Calculated properties

a (001)-oriented YSc7In8Se16 surface [C2/m] was studied in DFT-r2SCAN, where its surface formation energy equals 0.10 J/m². Within DFT-r2SCAN, a (311)-oriented Hf6CN2 surface [P-31m] is found to have a surface formation energy of 2.10 J/m². The (110) surface of Sc2Ir5BeB2 [P4/mbm] was studied in DFT-r2SCAN, where its surface formation energy equals 2.37 J/m². Within r2SCAN+rVV10, a (21-31)-oriented Cs3AgSe2 surface [R-3c] (remark: may be polar) is found to have a surface formation energy of 0.31 J/m². Within DFT-r2SCAN, a (201)-oriented Hf3Zr6N surface [Cmc2_1] is found to have a surface formation energy of 2.11 J/m². Within DFT-r2SCAN, a (110)-oriented AgBO2 surface [Cc] is found to have a surface formation energy of 0.39 J/m². The (100) surface of Fe13Ge2 [C2/m] was studied in DFT-r2SCAN, where its surface formation energy equals 2.17 J/m². Within r2SCAN+rVV10, a (211)-oriented TiSb2 surface [I4/mcm] is found to have a surface formation energy of 1.18 J/m². Within DFT-r2SCAN, the (001) surface of FeZn [P4/nmm] is found to have a surface formation energy of 1.32 J/m². The (130) surface of SrBiO2(NO3) [Cmcm] was studied in DFT-r2SCAN, where its surface formation energy equals 0.47 J/m². Within r2SCAN+rVV10, the (211) surface of LaEuMg4 [F-43m] is found to have a surface formation energy of 0.92 J/m². Within DFT-r2SCAN, the (10-14) surface of SrHfAs2 [R-3m] is found to have a surface formation energy of 0.58 J/m². a (111)-oriented Co16GeSi15 surface [Fm-3m] was studied in DFT-r2SCAN, where its surface formation energy equals 1.29 J/m². Within r2SCAN+rVV10, a (112)-oriented Ge5Te4Se surface [I4/mmm] is found to have a surface formation energy of 0.31 J/m². Within r2SCAN+rVV10, a (01-1)-oriented Au3Al(NO2)4(NO3)16 surface [P-1] is found to have a surface formation energy of 0.22 J/m². a (0001)-oriented Sn2As2Te5 surface [P-3m1] was studied in r2SCAN+rVV10, where its surface formation energy equals 0.17 J/m².